DFT results

amorphous indium gallium zinc oxide (In:Ga:Zn = 3:2:1 in atomic ratio) with interstitial oxygen (site where the 0 charge state forms a peroxide anion, each O coordinated to two In, at 2.12 and 2.18 Å for one O and 2.19 and 2.25 Å for the other) was studied in HSE06 (relaxed in HSE06) (remark: a learned potential made the glass; not checked against measurements, and a related check on crystals missed; one site in one model), where its E(2−/0) - E_VBM equals 1.80 eV.
Within rev-vdW-DF2, Pt atom adsorbed on the surface of a freestanding 1T-HfS2 monolayer (remark: such values missed their lab check) is found to have an E(+/2+) - E_VBM of -0.47 eV, an E_CBM - E(+/2+) of 1.69 eV, a Fermi-level position of the +2/+1 charge-state transition, with the vacuum level as zero of -6.99 eV, an E(0/+) - E_VBM of -0.03 eV, a donor ionization energy (0/+) of 1.25 eV and a Fermi-level position of the +1/0 charge-state transition, with the vacuum level as zero of -6.55 eV.
Within r2SCAN+rVV10 with HSE06 band edges, chlorine at an interstitial site (Cl_{i}) in γ-InSe (#160) (remark: a lower state may be missing) is found to have an E(−/+) - E_VBM of 1.01 eV and an E_CBM - E(−/+) of 0.15 eV.
Interstitial Cr in cubic Sc2O3 (Ia-3) was studied in r2SCAN with HSE06 band edges (remark: a lower state may be missing; less sure for a partly filled d or f shell; an unsure finite-size correction; a charge may not be stable; the host's gap may be too narrow), where its E(2+/3+) - E_VBM equals 3.19 eV and its E_CBM - E(2+/3+) equals 2.50 eV.
A gallium–oxygen defect pair (Ga_{Zn}–O_{i}) in InGaZnO4 (#10) (chemically ordered cations, lowest-energy relaxed structure in each charge state) was studied in DD-r2SCAN (remark: the pair may not be bound; not checked against measurements), where its E(−/+) - E_VBM equals 2.55 eV, its pressure coefficient of the (+1/-1) transition level relative to the valence band maximum equals -11 meV/GPa and its pressure coefficient of E_C − ε(+1/-1) equals 34 meV/GPa.
A germanium dopant on a phosphorus site (Ge_{P}) in InP was studied in r2SCAN+rVV10 with HSE06 band edges (remark: this method missed its lab check), where its acceptor ionization energy (−/0) equals 0.24 eV and its E_CBM - E(−/0) equals 1.17 eV. Measurements on InP (F-43m) find a defect level above the valence band of 210 meV (for Ge, acceptor, P site). Measurements on InP (zincblende, F-43m) find a defect level above the valence band of 0.21 eV (for Ge, deep acceptor).
Within DFT (r2SCAN), a silicon dopant on an aluminum site (Si_{Al}) in theta-Al2O3 (ground-state structure at each charge state q) (remark: not checked against measurements) is found to have an E(−/+) - E_VBM of 5.37 eV, a pressure coefficient of the (+1/-1) transition level relative to the valence band maximum of 19 meV/GPa and a pressure coefficient of E_C − ε(+1/-1) of 26 meV/GPa.
the S adatom on free-standing monolayer GeS (puckered) was studied in rev-vdW-DF2 (remark: such values missed their lab check), where its E(0/+) - E_VBM equals -0.23 eV, its donor ionization energy (0/+) equals 1.89 eV, its Fermi-level position of the +1/0 charge-state transition, with the vacuum level as zero equals -5.39 eV, its acceptor ionization energy (−/0) equals 1.55 eV, its E_CBM - E(−/0) equals 0.10 eV and its Fermi-level position of the 0/-1 charge-state transition, with the vacuum level as zero equals -3.60 eV.